DFT results

When AlGa2PTe3 in Cm is calculated with SCAN, the calculated band gap is 0.36 eV. When NiSi4Zr in R-3m is calculated with HSE06, the calculated band gap is 0.00 eV.